DFT results

Within OFR2, WMnFeGa (space group F-43m) is found to have an electronic density of states near the Fermi level (within about 0.2 eV) of 0.115 states/eV per atom. TiRhPtCu (space group Pmmm) was studied in DFT-LDA, where its electronic density of states near the Fermi level (within about 0.2 eV) equals 0.209 states/eV per atom and its ⟨vF⟩ equals 4.129 10⁵ m/s. TiWAl10 (space group P312) was studied in optB86b-vdW+SOC, where its magnetic moment equals 0.05 μB/atom. Within OFR2, TaPt2 (space group Fd-3m) (on the lattice of TaCo2) is found to have an electronic density of states near the Fermi level (within about 0.2 eV) of 0.662 states/eV per atom. Within AK13, RbK4CuSb2 (space group R-3m) is found to have an average electron effective mass of 1.20 m_e. Ir7Sn (space group Fm-3m) was studied in r2SCAN meta-GGA, where its crystallographic density Dx equals 20.57 g cm⁻³, its avg. NN distance rNN equals 2.754 Å, its unit cell dimension a equals 7.790 Å and its ⟨dNN⟩ (Sn site, 12-fold coordination) equals 2.754 Å. LiMoPO (space group Pmma) was studied in r2SCAN meta-GGA, where its atomic volume equals 14.3 Å³/atom. Within GW (G0W0 from PBE), molybdenum monocarbide (MoC) (space group P63/mmc) is found to have a calculated band gap of 0.00 eV. Measurements on MoC (NaCl type, Fm-3m) find a band gap of 0 eV (a metal, no gap). Ru2Co4Ni (space group R3m) was studied in MACE-MPA-0 (machine-learned potential), where its G_VRH equals 122.4 GPa, its Hill-averaged Young's modulus equals 310.5 GPa, its C11 equals 423.2 GPa, its C12 equals 158.1 GPa, its C13 equals 113.2 GPa and its C33 equals 397.9 GPa. Pd5PbSb (space group P4/mmm) was studied in PET-MAD-S 1.6 (machine-learned potential), where its C44 equals 53.20 GPa, its νH equals 0.359, its longitudinal wave velocity of the polycrystalline aggregate equals 3.924 km/s, its speed of sound (shear waves, polycrystal) equals 1.842 km/s and its Debye temperature from elastic wave velocities equals 236.0 K. SnPt2S3Se3 (space group P3m1) (-2.4% biaxial strain in the (0001) plane) was studied in DFT-LDA, where its average electron effective mass equals 0.47 m_e. MgSiB4 (space group P6/mmm) was studied in DFT (PBEsol), where its atomic volume equals 8.9 Å³/atom.